Calculated properties

At the HISS level, a vacancy of O next to a vacancy of O in monoclinic HfO2 (space group P21/c) (on the O site with 4 Hf neighbours at a mean 2.20 Å and the O site with 3 Hf neighbours at a mean 2.08 Å, net spin 1 μB at charge +1 and 0 μB at charge 0) (remark: the host also self-traps holes; such values missed their lab check) shows an E$_{em}$^vert (h⁺ capture, initial q = 0) of 3.97 eV and a Franck-Condon photoionization energy for hole release from charge +1 of 5.60 eV.
At the DFT (PBEsol) level, the band of the rock of CH2 bonded to two C (mixed with the Si-O stretch of OH bonded to Ir and Si; bend of CH bonded to two C and Ir; the 2nd highest in wavenumber of 5 such; one mode per cell) at the reacting site after the step O-H* + Ir(EtCp)(cod) → O-Ir(cod)* + EtCpH (cod = 1,5-cyclooctadiene) on α-cristobalite SiO$_{2}$(101) surface with 4.9 single silanol groups per nm² (1.6 nm² cell) (remark: not checked against measurements; another conformer than in r2SCAN+rVV10; the product may have lower forms; rough, from few k-points) shows an infrared band strength per cell, summed over the two in-plane axes of 1.6 km/mol.